Task: estimate the r²SCAN result for CoTi2WN5 (P1).
Answer: calculated VBM–CBM gap 0.0 eV